Computed values

With DFT-PBEsol, we obtain for HfTiGa2As2 [C2, monoclinic] a minimum distance between any two atoms of 2.663 angstrom.